First-principles data

crystal & space group & system & functional & shortest sulfur-cobalt distance [angstrom] & shortest sulfur-silicon distance [angstrom] & S offset from the closest perfect-lattice Si position (a vacancy) [angstrom] \\
\hline
CoSi & No. 198 & sulfur interstitial, minimum-energy S site, neighbors: 3 Co and 2 Si, with Si dislodged from host lattice sites & r²SCAN & 1.95 & 2.02 & 1.21 \\